Computed values

Formula	Space group	System	Theory	Remark	Result
amorphous GaZnO_x (Ga/Zn = 1/2)	-	O atom (neighbours Ga at 1.85 Å (which has 4 O), Ga at 1.90 Å (4 O), Zn at 1.94 Å (4 O); 2.88 Å from the defect) at an O vacancy (charge +2; the missing O was bonded to 1 Ga and 3 Zn; nearest metals Zn at 2.1 Å, Ga at 2.3 Å, Zn at 2.5 Å, Zn at 2.7 Å and Zn at 2.9 Å)	r2SCAN ΔSCF	not checked against measurements; a learned potential made the glass; includes a lasting rearrangement of the glass; without the cell's charged background, about 0.2 eV higher per unit of positive charge	O 1s binding energy relative to the average for oxygen in the defect-free film 0.83 eV
amorphous In-Ga-Zn-O (In:Ga:Zn = 1:2:1)	-	O atom (neighbours Ga at 1.80 Å (which has 4 O), Zn at 1.96 Å (3 O), Ga at 2.07 Å (6 O); 2.69 Å from the defect) at an O vacancy holding two H (charge 0; as two H on metals; the missing O was bonded to 2 Ga and 1 Zn; nearest metals Ga at 1.7 Å, Zn at 2.6 Å, Ga at 2.6 Å, Ga at 3.1 Å and Ga at 3.1 Å)	HSE06 ΔSCF on r2SCAN geometries	not checked against measurements; a learned potential made the glass; includes a lasting rearrangement of the glass	O 1s binding energy relative to the average for oxygen in the defect-free film -0.45 eV
hydroxylated (-111) surface of monoclinic HfO2 with 2.3 terminal and 2.3 bridging OH groups per nm²	-	O atom (in C2H6GaO; bonded to H and Ga, and to Hf of the surface) of the adsorbed product of the step O-GaEt2* + H2O → O-GaEt(OH)* + C2H6 (earlier: GaEt3 binds at O-H and loses Et as C2H6), θ = 0.76 nm⁻²	HSE06 ΔSCF on r2SCAN+rVV10 geometries	not checked against measurements; the product may have lower forms	EB(O 1s) − EB(O 1s of O bonded to 2 H in gas-phase H2O) -2.73 eV
β-gallium(III) oxide	-	complex of a substitutional magnesium impurity at the gallium site and a substitutional aluminum impurity at the gallium site, charge -1, on the Ga site with 6 O at 1.94 to 2.08 Å, atom: O with 1 Ga at 1.81 Å, 1 Al at 1.83 Å and 1 Mg at 2.03 Å, 1.8 Å from the defect	r2SCAN ΔSCF	such values missed their lab check	O 1s BE shift referenced to the same crystallographic site in the pristine host -0.93 eV; O 1s binding energy minus its site-averaged value in the defect-free lattice -1.15 eV; initial-state contribution to the O 1s core-level shift relative to the same site in the perfect crystal -1.27 eV; core-hole screening component of the oxygen 1s XPS chemical shift vs. the same crystallographic site in the defect-free crystal 0.34 eV
amorphous InGaO_x (In/Ga = 1/5)	-	O atom (of those within 4 Å) whose 1s level changes most at an O vacancy (charge 0)	HSE06 ΔSCF on r2SCAN geometries	not checked against measurements; a learned potential made the glass; some sites include a lasting rearrangement of the glass	relative O 1s binding energy (O mean in the defect-free film set to zero), mean across the 11 sites with 1 In + 2 Ga coordination -0.23 eV
orthorhombic Hf0.5Zr0.5O2(100) on amorphous SiO2	-	O atom (bonded to 1 Si at 1.64 Å, 1 Hf at 2.15 Å and 1 Zr at 2.21 Å; 3.0 Å from the defect's centre; 0.1 Å into the orthorhombic Hf0.5Zr0.5O2 from the interface) at an O vacancy with added F (charge +1; 0.7 Å into the orthorhombic Hf0.5Zr0.5O2 from the interface) in a stack	HSE06 ΔSCF	atoms' shifts narrowly missed their lab check; one small model of the interface; the alloy is an ordered stand-in	ΔBE (O 1s, same atom, with defect minus without) 0.37 eV
La-doped HfO2/SiO2 on Si(001)	-	O atom (bonded to 2 Si at 1.66 to 1.67 Å and 1 La at 2.71 Å; 2.5 Å from the defect's centre; at the SiO2/HfO2 interface nearest the channel's upper face) at an O vacancy with added F (charge +1; at the SiO2/HfO2 interface nearest the channel's upper face) in a stack	PBEsol ΔSCF on HSE06 geometries	atoms' shifts narrowly missed their lab check; one small model of the interface; a final state kept from drawing electrons into an empty level	O 1s CLS vs. the average BE in the interior of the defect-free a-SiO2 layer atop the channel 0.87 eV; initial-state contribution to the O 1s core-level shift, referenced to the mean line in the defect-free amorphous SiO2 on the channel's upper face 1.06 eV; final-state contribution to the O 1s core-level shift, referenced to the mean line in the defect-free amorphous SiO2 on the channel's upper face -0.19 eV
hydroxylated (-111) face of monoclinic-phase ZrO2 bearing 4.5 bridging OH groups per square nanometer	-	O atom (in OS; bonded to S, and to Zr of the surface) of reacted SOCl2 (split into OS (on O and Zr), HCl (with H from the slab, on Zr) and Cl (on Zr)), θ = 0.75 nm⁻²	r2SCAN ΔSCF on r2SCAN+rVV10 geometries	not checked against measurements; other products may be lower	O 1s BE shift (reference: O attached to S in SOCl2 vapor) -2.53 eV; initial-state contribution to the O 1s core-level shift relative to O bonded to S in gas-phase SOCl2 -1.26 eV; O 1s core-level shift minus its initial-state part, relative to O bonded to S in gas-phase SOCl2 -1.27 eV
A-type lanthana	-	substitutional bismuth impurity at the lanthanum site, charge +2, on the O site with 4 La at 2.37 to 2.45 Å, atom: O with 1 Bi at 2.21 Å and 5 La at 2.65 to 3.25 Å, 2.2 Å from the defect	HSE06 ΔSCF on r2SCAN geometries	such values missed their lab check	O 1s BE shift referenced to the same crystallographic site in the pristine host 0.95 eV; O 1s binding energy minus its site-averaged value in the defect-free lattice 0.69 eV
SiO2 on Si0.75Ge0.25(110) strained to Si	-	O atom (bonded to 1 Si at 1.60 Å and 1 P at 1.60 Å with an angle of 148°; bonded to the added P; 3.0 Å into the amorphous SiO2 from the interface) at a Si dangling bond (backed by three O) with P in place of the Si (charge 0; 4.3 Å into the amorphous SiO2 from the interface) in a stack	HSE06 ΔSCF	atoms' shifts narrowly missed their lab check; one small model of the interface	O 1s binding energy shift relative to the average inside the defect-free amorphous SiO2 -0.08 eV
a-InGaZnO4 (6.9 OH/nm²)	-	O atom (in C6H15O3Ti; bonded to C and Ti, and to Ga of the surface) of the adsorbed product of the step O-Ti(OiPr)3* + H2O → O-Ti(OH)(OiPr)2* + iPrOH (earlier: Ti(OiPr)4 binds at O-H and loses OiPr as iPrOH), θ = 0.86 nm⁻²	PBEsol ΔSCF on r2SCAN+rVV10 geometries	not checked against measurements; one small patch, and a learned potential made the glass; the surface is metastable, as it has a lower form; the product may have lower forms	core-level O 1s binding-energy shift relative to O bonded to C and Ti in gaseous Ti(OiPr)4 0.13 eV
2H-aluminum nitride	-	complex of a substitutional oxygen impurity at the nitrogen site and a substitutional lithium impurity at the aluminum site, charge -1, atom: O with 3 Al at 1.85 to 1.86 Å and 1 Li at 2.18 Å, part of the defect	PBEsol ΔSCF on r2SCAN geometries	such values missed their lab check	O 1s core-level binding energy shift relative to substitutional O on the N site in charge state +1 -1.68 eV
amorphous In-Ga-Zn oxide (In:Ga:Zn = 3:2:1)	-	O atom (of those within 4 Å) whose 1s level changes most at an O vacancy holding one H (charge -1; with two electrons trapped on metals)	r2SCAN ΔSCF	not checked against measurements; a learned potential made the glass; without the cell's charged background, about 0.2 eV higher per unit of positive charge; most sites may ionize in a larger cell; some sites include a lasting rearrangement of the glass; most sites are probably less stable than at charge +1	relative O 1s binding energy (O mean in the defect-free film set to zero), mean across the 3 sites with 3 In + 1 Zn coordination -0.20 eV; average O 1s chemical shift for oxygen bonded to 1 In, 1 Ga and 1 Zn (5 sites, relative to the mean oxygen binding energy in the defect-free film) -0.42 eV
amorphous In-Ga-Zn-O (In:Ga:Zn = 1:3:6)	-	O atom (neighbours Ga at 1.88 Å (which has 5 O), Zn at 1.88 Å (4 O), Zn at 1.92 Å (4 O); 3.15 Å from the defect) at interstitial H (charge -1; as H on metal; nearest metals Zn at 1.6 Å, Zn at 1.9 Å, Zn at 2.7 Å, Ga at 2.9 Å and Zn at 3.3 Å)	LAK ΔSCF on r2SCAN geometries	not checked against measurements; a learned potential made the glass; usually not the lowest form at this charge; includes a lasting rearrangement of the glass; without the cell's charged background, about 0.2 eV higher per unit of positive charge	O 1s binding energy relative to the average for oxygen in the defect-free film -0.41 eV
amorphous InGaO_x (In/Ga = 2/1)	-	hydroxyl's O at interstitial H (charge +1)	HSE06 ΔSCF on r2SCAN geometries	a learned potential made the glass; without the cell's charged background, about 0.2 eV higher per unit of positive charge; some sites include a lasting rearrangement of the glass	site-averaged O 1s CLS (33 sites, site BE minus mean O BE in the defect-free film) 1.45 eV; XPS binding-energy shift of O 1s from the oxygen average in the defect-free film (lowest value among 33 sites) 0.82 eV; O 1s core-level binding energy shift relative to the O average in the defect-free film (maximum over 33 sites) 2.09 eV; O 1s ⟨ΔEb⟩ over the 7 sites with bonds to 2 In (zero at the mean O binding energy of the film without defects) 1.18 eV; relative O 1s binding energy (O mean in the defect-free film set to zero), mean across the 4 sites with 2 In + 1 Ga coordination 1.70 eV; O 1s ⟨ΔEb⟩ over the 11 sites with bonds to 3 In (zero at the mean O binding energy of the film without defects) 1.41 eV
a-Al2O3/a-InGaZn4O7 stack	-	O atom (bonded to 3 Al at 1.76 to 1.84 Å; 2.2 Å from the defect's centre; 3.6 Å into the amorphous Al2O3 from the interface) at an O vacancy (charge 0; 5.1 Å into the amorphous Al2O3 from the interface) in a stack	r2SCAN ΔSCF on HSE06 geometries	atoms' shifts narrowly missed their lab check; one small model of the interface	O 1s binding energy shift relative to the average inside the defect-free amorphous Al2O3 0.21 eV
zinc-blende gallium(III) phosphide	-	complex of hydrogen in an interstitial position and a substitutional oxygen impurity at the phosphorus site, charge +2, atom: O with 1 H at 0.98 Å and 2 Ga at 2.06 Å, part of the defect	PBEsol ΔSCF on r2SCAN geometries	such values missed their lab check; one k-point can split like atoms by about 0.3 eV	O 1s core-level binding energy shift relative to substitutional O on the P site in charge state +1 1.52 eV
amorphous GaZnO_x (Ga/Zn = 1/5)	-	O atom (of a hydroxyl; neighbours Zn at 2.07 Å (which has 5 O), Zn at 2.07 Å (5 O), Zn at 2.11 Å (4 O); H at 0.969 Å; 0.97 Å from the defect) at interstitial H (charge -1; as a hydroxyl; nearest metals Zn at 2.4 Å, Zn at 2.5 Å, Zn at 2.6 Å, Zn at 2.6 Å and Zn at 2.8 Å)	HSE06 ΔSCF on r2SCAN geometries	a learned potential made the glass; it may ionize in a larger cell; metals trap two of the electrons, and in HSE06 such forms are almost never as stable as charge +1; includes a lasting rearrangement of the glass; without the cell's charged background, about 0.2 eV higher per unit of positive charge	O 1s binding energy relative to the average for oxygen in the defect-free film 1.08 eV
amorphous InZnO_x (In/Zn = 1/1)	-	O atom (of those within 4 Å) whose 1s level changes most at an O vacancy (charge +2)	r2SCAN ΔSCF	not checked against measurements; a learned potential made the glass; without the cell's charged background, about 0.2 eV higher per unit of positive charge; some sites aren't minima in HSE06; some sites include a lasting rearrangement of the glass	site-averaged O 1s CLS (32 sites, site BE minus mean O BE in the defect-free film) 0.36 eV; XPS binding-energy shift of O 1s from the oxygen average in the defect-free film (lowest value among 32 sites) -0.66 eV; O 1s core-level binding energy shift relative to the O average in the defect-free film (maximum over 32 sites) 1.23 eV; relative O 1s binding energy (O mean in the defect-free film set to zero), mean across the 9 sites with 2 In + 2 Zn coordination 0.31 eV; O 1s ⟨ΔEb⟩ over the 4 sites with bonds to 3 In (zero at the mean O binding energy of the film without defects) 0.18 eV; relative O 1s binding energy (O mean in the defect-free film set to zero), mean across the 8 sites with 3 In + 1 Zn coordination 0.48 eV
amorphous In-Ga-Zn-O (In:Ga:Zn = 5:1:6)	-	O atom (neighbours Ga at 1.92 Å (which has 5 O), Zn at 2.02 Å (4 O), In at 2.20 Å (4 O), In at 2.21 Å (6 O); 3.21 Å from the defect) at an O vacancy holding one H (charge -1; as H on metal; the missing O was bonded to 2 In and 2 Zn; nearest metals Zn at 1.8 Å, In at 1.9 Å, In at 1.9 Å, Zn at 2.5 Å and Zn at 3.1 Å)	r2SCAN ΔSCF	not checked against measurements; a learned potential made the glass; the structure isn't a minimum in HSE06; metals trap two of the electrons, and in HSE06 such forms are almost never as stable as charge +1; without the cell's charged background, about 0.2 eV higher per unit of positive charge	O 1s binding energy relative to the average for oxygen in the defect-free film 0.75 eV
a-HfO2/a-InGaZn4O7 stack	-	O atom (bonded to 1 In at 2.00 Å, 1 Hf at 2.00 Å and 1 Zn at 2.04 Å; bonded to the added In; 1.2 Å into the amorphous HfO2 from the interface) at In on Hf's site (charge -1; 0.6 Å into the amorphous HfO2 from the interface) in a stack	HSE06 ΔSCF	atoms' shifts narrowly missed their lab check; one small model of the interface	O 1s binding energy shift relative to the average inside the defect-free amorphous HfO2 -0.84 eV
amorphous InZnO_x (In/Zn = 1/5)	-	O atom (neighbours Zn at 1.88 Å (which has 4 O), Zn at 1.99 Å (5 O), Zn at 2.03 Å (5 O), Zn at 2.13 Å (5 O)), pristine, quenched model 4	HSE06 ΔSCF on r2SCAN geometries	not checked against measurements; a learned potential made the glass	O 1s binding energy relative to the average for oxygen in the defect-free film -0.55 eV
amorphous In-Ga-Zn-O (In:Ga:Zn = 3:1:1)	-	O atom (neighbours Ga at 1.87 Å (which has 5 O), Zn at 1.91 Å (4 O), In at 2.07 Å (6 O); 2.4 Å from the defect) at an O vacancy holding one H (charge +1; as H on metal; the missing O was bonded to 1 In and 2 Ga; nearest metals Ga at 1.9 Å, Ga at 2.2 Å, In at 2.8 Å, In at 3.4 Å and In at 3.5 Å)	LAK ΔSCF on r2SCAN geometries	not checked against measurements; a learned potential made the glass; without the cell's charged background, about 0.2 eV higher per unit of positive charge	O 1s binding energy relative to the average for oxygen in the defect-free film -0.33 eV
amorphous In-Ga-Zn-O (In:Ga:Zn = 10:1:1)	-	O atom (neighbours In at 2.11 Å (which has 4 O), In at 2.16 Å (5 O), In at 2.30 Å (5 O), In at 2.42 Å (6 O)), pristine, quenched model 6	HSE06 ΔSCF on r2SCAN geometries	not checked against measurements; a learned potential made the glass	O 1s binding energy relative to the average for oxygen in the defect-free film 0.43 eV
amorphous In-Ga-Zn-O (In:Ga:Zn = 4:1:1)	-	O atom (neighbours In at 2.09 Å (which has 4 O), In at 2.17 Å (6 O), In at 2.19 Å (5 O), In at 2.27 Å (6 O)), pristine, quenched model 7	r2SCAN ΔSCF	not checked against measurements; a learned potential made the glass	O 1s binding energy relative to the average for oxygen in the defect-free film 0.40 eV
amorphous In-Ga-Zn-O (In:Ga:Zn = 2:3:1)	-	O atom (neighbours Ga at 1.89 Å (which has 4 O), Ga at 1.92 Å (4 O), Zn at 2.10 Å (4 O); 1.84 Å from the defect) at an O vacancy holding one H (charge +1; as H on metal; the missing O was bonded to 2 Ga and 1 Zn; nearest metals Ga at 1.7 Å, Zn at 2.2 Å, Ga at 2.2 Å, Zn at 2.8 Å and Ga at 3.2 Å)	r2SCAN ΔSCF	not checked against measurements; a learned potential made the glass; includes a lasting rearrangement of the glass; without the cell's charged background, about 0.2 eV higher per unit of positive charge	O 1s binding energy relative to the average for oxygen in the defect-free film 0.85 eV
hafnon (hafnium orthosilicate)	-	complex of a silicon-on-hafnium antisite and a substitutional phosphorus impurity at the silicon site, charge -1, atom: O with 1 P at 1.50 Å and 1 Hf at 2.19 Å, 1.5 Å from the defect	PBEsol ΔSCF on r2SCAN geometries	such values missed their lab check	binding-energy shift of the O 1s photoemission peak from its position in the defect-free material -0.20 eV
a-HfO2/a-In2O3 stack	-	O atom (bonded to 1 S at 1.51 Å and 2 Hf at 2.27 to 2.35 Å; bonded to the added S; 1.5 Å into the amorphous HfO2 from the interface) at an O vacancy with added S (charge +6; 2.2 Å into the amorphous HfO2 from the interface) in a stack	r2SCAN ΔSCF on HSE06 geometries	atoms' shifts narrowly missed their lab check; one small model of the interface; includes a wider rearrangement of the stack; includes this model's interface dipole	O 1s binding energy shift relative to the average inside the defect-free amorphous In2O3 3.43 eV
α-cristobalite SiO2(101) slab with single (Q3) silanols at a coverage of 4.9 nm⁻²	-	O atom (in CH3AlClO3; bonded to 2 O) of the adsorbed product of the step O-AlMeCl* + O3 → O-AlCl(CH2-OOOH)* (earlier: AlMe2Cl monomer binds at O-H and loses Me as CH4), θ = 0.61 nm⁻²	HSE06 ΔSCF on r2SCAN+rVV10 geometries	not checked against measurements; the product may have lower forms; less sure, as electrons probably drifted into a level that the hole pulls down	core-level O 1s binding-energy shift relative to O bonded to 2 O in gaseous O3 -6.24 eV
clean (111) surface of nickel	-	O atom (in ClMoO2; bonded to Mo, and to Ni of the surface) of reacted MoO2Cl2 (split into ClMoO2 (on Ni) and Cl (on Ni)), θ = 1.20 nm⁻²	PBEsol ΔSCF on r2SCAN+rVV10 geometries	not checked against measurements; other products may be lower	BE(O 1s) + Φ(adsorbate-free surface) − BE(O 1s, O bonded to Mo in MoO2Cl2 gas) -2.91 eV
HfZrO4	Pc	Ga on Hf's site next to Ti on Hf's site, polar orthorhombic phase, Hf and Zr in alternate (001) planes, charge -1, atom: O with 1 Ti at 1.80 Å, 1 Zr at 2.19 Å and 1 Ga at 2.35 Å, 1.8 Å from the defect	PBEsol ΔSCF on r2SCAN geometries	such values missed their lab check	O 1s BE shift referenced to the same crystallographic site in the pristine host -0.29 eV; O 1s binding energy minus its site-averaged value in the defect-free lattice -0.52 eV
amorphous Ga-Zn oxide (Ga:Zn = 2:1)	-	O atom (neighbours Ga at 1.85 Å (which has 4 O), Ga at 1.88 Å (5 O), Ga at 1.93 Å (4 O); 2.61 Å from the defect) at an O vacancy (charge 0; the missing O was bonded to 2 Ga and 1 Zn; nearest metals Ga at 1.4 Å, Zn at 1.7 Å, Ga at 1.8 Å, Zn at 3.3 Å and Ga at 3.5 Å)	r2SCAN ΔSCF	not checked against measurements; a learned potential made the glass	O 1s binding energy relative to the average for oxygen in the defect-free film 0.04 eV